InGa2AlAs4 [P-4m2], on the lattice of InGa2AlP4 by HSE06@PBE => computed smallest valence-to-conduction band gap at the same k-point 1.719 eV